Computed values

r²SCAN+D3(BJ) gives Hf2ZrTiSe8 (space group P-3m1) a ΔE$_f$ of -1.49 eV/atom.

DFT-r2SCAN gives rhombohedral GaScN$_2$ (space group R3m) (remark: doubtful: it includes the strain energy of another functional's geometry) a ΔE$_f$ of -1.18 eV/atom.

DFT-PBEsol gives a neutral Ga vacancy in GaBP2 (space group R3m) (under +1% of biaxial strain in the (0001) plane ({111} on the underlying cubic axes), 28-atom cell, from the pure elements) (remark: doubtful: it includes the strain energy of another functional's geometry) a defect formation energy of 2.40 eV.

HSE06@PBE gives a (100) surface slab of Ga$_2$Al$_2$P$_3$Cl$_3$ (about 10 Å thick (on the ordered crystal's own axes)) a valence band maximum below the vacuum level of 5.96 eV.

DFT-PBEsol predicts that cubic LiI (110) (space group Fm-3m) (17.0 Å film) has a surface energy of 0.23 J/m2.

PET-MAD-S 1.6 (machine-learned potential) gives monoclinic TiTaSi$_4$ (space group P2/c) a ΔE$_f$ of -0.51 eV/atom.

DFT-PBE gives trigonal InGaAlAs$_3$ (11-20) (space group P3m1) (4.2 Å film) a valence band maximum below the vacuum level of 5.33 eV.

DFT-PBEsol gives a neutral beryllium monovacancy in tetragonal BeSO$_4$ (space group I-4) (30-atom cell) a total spin magnetic moment of the cell of 2 Bohr magnetons and a largest local spin magnetic moment μ$_{spin}$ of 0.247 Bohr magnetons.